Calculated properties

diamond cubic Si, substitutional cadmium by DD-RSH-CAM → distance from the Cd atom to its nearest neighbour, Si (charge -2) 2.46 Å, displacement of the Cd atom from the lattice site (charge -2) 0.01 Å
3C-SiC (F-43m), Cd on C's site by HSE06 → distance from the Cd atom to its nearest neighbour, Si (charge +1) 2.31 Å, displacement of the Cd atom from the lattice site (charge +1) 0.01 Å, distance from the Cd atom to its nearest neighbour, Si (charge 0) 2.29 Å, displacement of the Cd atom from the lattice site (charge 0) 0.08 Å